LDA predicts that zircon-type BTaO4 has a lowest zone-center optical phonon frequency (negative if imaginary) of 130.8 1/cm.